Benchmark for Ba2MgNpO6 (Fm-3m)

Formation energy: calculated: r²SCAN -3.228 eV/atom; r²SCAN+U -3.218 eV/atom | expt.: -3096.9 kJ/mol, or -3.2097 eV/atom (formation enthalpy, 298.15 K)